At the LAK level, a Cl_Se center (site 1 of 5) in ordered WS0.75Se1.25 (space group P3m1) (20% Cl doping) shows a calculated energy gap between occupied and unoccupied states of 0.000 eV.
According to PBE, a P_Sb center (site 5 of 5) in Ga4Al4As3Sb5 (space group P1) (1/10 substitution) has a calculated energy gap between occupied and unoccupied states of 0.000 eV.
According to PBE, an As_Se center (next to 4 Zn) in ordered Zn0.5Cd0.5Se (space group P3m1) (25% As doping) has a calculated energy gap between occupied and unoccupied states of 0.000 eV.
At the PBE level, a neutral Te-on-Pb antisite (next to 2 S and 4 Te) in Pb2TeS (space group P4/mmm) (32-atom cell) (remark: doubtful: the moment doesn't fit the electron count, so bands are partly filled on this k-mesh) shows a calculated energy gap between occupied and unoccupied states of 0.000 eV.
At the LDA level, a Cd_Ga center (site 3 of 5) in Ga5AlAs4Sb2 (space group P1) (1/10 substitution) shows a calculated energy gap between occupied and unoccupied states of 0.000 eV.
According to PBE, a Cu_Zn center in ordered Mg0.5Zn0.5O (space group Cm) (-1.5% biaxial strain in the (10-10) plane (cubic {211}), 1 in 9 substituted) has a calculated energy gap between occupied and unoccupied states of 1.013 eV.
At the rev-vdW-DF2 level, ordered Sb2Se1.5Te1.5 (space group C2/m) (remark: doubtful: the k-points may have missed a band edge, or a crossing of bands) shows a calculated energy gap between occupied and unoccupied states of 0.197 eV and a calculated largest spacing between adjacent energy levels near the Fermi level of 0.202 eV. Measurements on Sb2Se1.5Te1.5 (alloy) find an optical gap of 0.09 eV (optical properties).
At the r2SCAN level, trigonal Te shows a calculated energy gap between occupied and unoccupied states of 0.136 eV.
According to HSE06, a neutral Te_Ge center (site 2 of 2) in SnGe2SeTe2 (space group Cm) (24-atom supercell) has a calculated energy gap between occupied and unoccupied states of 0.135 eV.
According to HSEsol, a Ge_Al center in In2AlP2As (space group P3m1) (1/4 substitution) has a calculated energy gap between occupied and unoccupied states of 0.000 eV.
At the LDA level, a B_Si center (site 3 of 4) in ordered Sn0.1Si0.4Ge0.5 (space group Cm) (1/12 substitution) shows a calculated energy gap between occupied and unoccupied states of 0.000 eV.
According to PBE, a neutral S_W center in WMoS2Te2 (space group P-6m2) (24-atom supercell) has a calculated energy gap between occupied and unoccupied states of 0.000 eV.